* a free-standing (111) film of 6 cation layers cut from polar orthorhombic (Pca21) ZrO2, polar axis c, with 1 × (OH⁻ added on the positive face and H⁺ added on the negative face), doped with 2 N for O and 1 O vacancy per 46 Å² cell, dopants in the outermost cation layer at the polarization's negative face: r2SCAN+rVV10 (remark: not checked against measurements; includes a lasting rearrangement of the host) mean number of cations bound to NH 3, mean bond length of NH 2.32 Å, mean Bader charge of NH -1.25 e, mean cation coordination number of N 3, mean distance from N to its bonded neighbours 2.110 angstrom, avg. N partial charge (Bader) -1.65 e